1. B3 Ru2 (P6<sub>3</sub>/mmc, No. 194), under biaxial strain of +2% in the (11-20) plane, other dimensions fixed: r²SCAN average distance from each atom to its closest neighbor 2.076 angstrom, distance from ruthenium to the closest atom in its first coordination shell 2.210 angstrom, longest center-to-vertex distance in the Ru coordination polyhedron 2.233 angstrom
2. LaFe2Zn2C (P4/mmm), on the lattice of LaRu2Zn2C: r²SCAN average distance from each atom to its closest neighbor 2.345 angstrom, Fe-site bond length averaged over the 2 nearest neighbours 2.055 angstrom
3. Fe2 Hf1 O1 (Cmmm, No. 65), magnetic ordering: 120° spiral: PBEsol average distance from each atom to its closest neighbor 2.092 angstrom
4. Ba4 Ge4 Mg1 Sr3 (Pm, No. 6), lattice parameters set to Ba<sub>4</sub>Sr<sub>3</sub>MgSi<sub>4</sub> values: HSE06 average distance from each atom to its closest neighbor 3.212 angstrom, average distance from the Ge site to its first coordination shell 3.352 angstrom
5. Sn4HgSe5 (I4/mmm), on the lattice of Pb4HgSe5: r²SCAN average distance from each atom to its closest neighbor 2.978 angstrom, Sn-site bond length averaged over the 6 nearest neighbours 3.055 angstrom
6. B1 Co2 Fe1 (Pnma, No. 62), under biaxial strain of +1% in the (100) plane, other dimensions fixed: PBEsol average distance from each atom to its closest neighbor 2.043 angstrom, distance from cobalt to the closest atom in its first coordination shell 2.025 angstrom, longest center-to-vertex distance in the Co coordination polyhedron 2.043 angstrom
7. Cr1 Si3 V4 (I4/mcm, No. 140), lattice parameters set to Mo<sub>4</sub>CrSi<sub>3</sub> values: r²SCAN average distance from each atom to its closest neighbor 2.487 angstrom, V-site bond length averaged over the 15 nearest neighbours 2.844 angstrom
8. Ag4 Fe1 Lu5 (P4/mmm, No. 123), lattice parameters set to Sc<sub>5</sub>FeAg<sub>4</sub> values: PBEsol average distance from each atom to its closest neighbor 2.859 angstrom, average distance from the Lu site to its first coordination shell 3.052 angstrom
9. Hf3 Si1 (Pmmn, No. 59), lattice parameters set to Ti<sub>3</sub>Si values: r²SCAN average distance from each atom to its closest neighbor 2.688 angstrom, Hf-site bond length averaged over the 12 nearest neighbours 2.812 angstrom
10. In2 Zn5 (R-3m, No. 166), lattice parameters set to In<sub>2</sub>Si<sub>5</sub> values: PBEsol average distance from each atom to its closest neighbor 2.662 angstrom, average distance from the Zn site to its first coordination shell 2.762 angstrom
11. Cd4 S3 Se3 Sn2 (Cm, No. 8), lattice parameters set to Pb<sub>4</sub>Sn<sub>2</sub>S<sub>3</sub>Se<sub>3</sub> values: PBEsol average distance from each atom to its closest neighbor 2.662 angstrom, Cd-site bond length averaged over the 6 nearest neighbours 2.966 angstrom
12. Sc1 Te1 (P6<sub>3</sub>/mmc, No. 194), under biaxial strain of +1.5% in the (10-10) plane, other dimensions fixed: r²SCAN average distance from each atom to its closest neighbor 2.944 angstrom, distance from tellurium to the closest atom in its first coordination shell 2.925 angstrom, longest center-to-vertex distance in the Te coordination polyhedron 3.015 angstrom
13. O8 Pb6 Si1 (F-43m, No. 216), lattice parameters set to Sn<sub>6</sub>SiO<sub>8</sub> values: HSE06 average distance from each atom to its closest neighbor 1.985 angstrom, Pb-site bond length averaged over the 2 nearest neighbours 2.160 angstrom
14. YTlSe2 (R-3m), on the lattice of ScTlSe2: r²SCAN average distance from each atom to its closest neighbor 2.906 angstrom, Y-site bond length averaged over the 6 nearest neighbours 2.812 angstrom
15. Ca4 O8 Si1 Sn1 (Cmmm, No. 65), lattice parameters set to Ca<sub>4</sub>SiGeO<sub>8</sub> values: HSE06 average distance from each atom to its closest neighbor 1.922 angstrom, Sn-site bond length averaged over the 6 nearest neighbours 1.963 angstrom
16. Au1 Co1 Ge1 Mn1 (F-43m, No. 216), lattice parameters set to MnRhCoGe values: r²SCAN average distance from each atom to its closest neighbor 2.552 angstrom, Au-site bond length averaged over the 8 nearest neighbours 2.552 angstrom
17. B19 MoRh, under biaxial strain of +2% in the (100) plane, other dimensions fixed: r²SCAN average distance from each atom to its closest neighbor 2.717 angstrom, distance from molybdenum to the closest atom in its first coordination shell 2.717 angstrom, longest center-to-vertex distance in the Mo coordination polyhedron 2.845 angstrom
18. In3 Ni4 Pd3 (P2/m, No. 10), lattice parameters set to Ni<sub>4</sub>Cu<sub>3</sub>In<sub>3</sub> values: r²SCAN average distance from each atom to its closest neighbor 2.490 angstrom, average distance from the Pd site to its first coordination shell 2.700 angstrom
19. As1 Ca2 Pd3 (R-3m, No. 166), lattice parameters set to Ca<sub>2</sub>Ni<sub>3</sub>As values: r²SCAN average distance from each atom to its closest neighbor 2.680 angstrom, Pd-site bond length averaged over the 6 nearest neighbours 2.575 angstrom
20. Ga1 Pd4 Pt4 (I4/mmm, No. 139), lattice parameters set to Pt<sub>4</sub>Ni<sub>4</sub>Ga values: r²SCAN average distance from each atom to its closest neighbor 2.574 angstrom, Pd-site bond length averaged over the 12 nearest neighbours 2.640 angstrom
21. Ag2 Pb1 S1 Se2 (Cmc2<sub>1</sub>, No. 36), lattice parameters set to Ag<sub>2</sub>SnSSe<sub>2</sub> values: r²SCAN average distance from each atom to its closest neighbor 2.543 angstrom, Pb-site bond length averaged over the 4 nearest neighbours 2.608 angstrom
22. perovskite KNiF<sub>3</sub>, under biaxial strain of +1.5% in the (001) plane, other dimensions fixed: r²SCAN average distance from each atom to its closest neighbor 2.179 angstrom, distance from potassium to the closest atom in its first coordination shell 2.845 angstrom, longest center-to-vertex distance in the K coordination polyhedron 2.866 angstrom
23. zinc-blende BeS (F-43m), +1.5% biaxial strain in the (111) plane, other dimensions held: HSE06 average distance from each atom to its closest neighbor 2.108 angstrom, distance from sulfur to the closest atom in its first coordination shell 2.108 angstrom, longest center-to-vertex distance in the S coordination polyhedron 2.126 angstrom
24. Zr4MoN4 (I4/m), +1.5% biaxial strain in the (001) plane, other dimensions held: r²SCAN average distance from each atom to its closest neighbor 2.250 angstrom, distance from zirconium to the closest atom in its first coordination shell 2.246 angstrom, longest center-to-vertex distance in the Zr coordination polyhedron 2.295 angstrom
25. Nb1 S6 Ti1 V1 (Cm, No. 8), uniaxially strained by -2.25% along [010], zero transverse strain: rev-vdW-DF2 average distance from each atom to its closest neighbor 2.402 angstrom, distance from titanium to the closest atom in its first coordination shell 2.395 angstrom, longest center-to-vertex distance in the Ti coordination polyhedron 2.478 angstrom
26. Fe4 Hf1 Zr1 (P-3m1, No. 164), lattice parameters set to HfTiFe<sub>4</sub> values: r²SCAN average distance from each atom to its closest neighbor 2.580 angstrom, Zr-site bond length averaged over the 16 nearest neighbours 2.915 angstrom
27. MnNi5Ga6 (Immm), +2% biaxial strain in the (001) plane, other dimensions held: PBEsol (remark: not the ground state) average distance from each atom to its closest neighbor 2.488 angstrom, distance from gallium to the closest atom in its first coordination shell 2.467 angstrom, longest center-to-vertex distance in the Ga coordination polyhedron 3.136 angstrom
28. AuAgF6 (P312): r²SCAN (remark: doubtful) average distance from each atom to its closest neighbor 2.000 angstrom
29. Cs2 S2 Zn1 (Ibam, No. 72), lattice parameters set to Rb<sub>2</sub>ZnS<sub>2</sub> values: r²SCAN average distance from each atom to its closest neighbor 2.758 angstrom, Cs-site bond length averaged over the 10 nearest neighbours 3.539 angstrom
30. Bi1 S1 Si1 (C2/m, No. 12), lattice parameters set to GeBiS values: r2SCAN+rVV10 average distance from each atom to its closest neighbor 2.353 angstrom, Si-site bond length averaged over the 2 nearest neighbours 2.174 angstrom
31. Cd3 Ti5 (Cmmm, No. 65), lattice parameters set to Ti<sub>5</sub>In<sub>3</sub> values: PBEsol average distance from each atom to its closest neighbor 2.891 angstrom, Cd-site bond length averaged over the 12 nearest neighbours 2.951 angstrom
32. corundum-type Ti<sub>2</sub>O<sub>3</sub>, uniaxially strained by +3% along [1-100], zero transverse strain: r²SCAN average distance from each atom to its closest neighbor 2.033 angstrom, distance from oxygen to the closest atom in its first coordination shell 2.028 angstrom, longest center-to-vertex distance in the O coordination polyhedron 2.092 angstrom